Computed values

(0001) face of bare cobalt, ordered monolayer of the alkyne C12H5F17 (R-C≡CH → RCC* + ½ H2, R = 1H,1H,2H,2H-perfluorodecyl), molecular coverage 2.72 nm⁻², 1 per periodic cell by optB88-vdW on rev-vdW-DF2 geometries (remark: not checked against measurements; uncertain by about 0.2 μB) -> change in the ferromagnetic slab's spin moment on coating -1.9 μB per molecule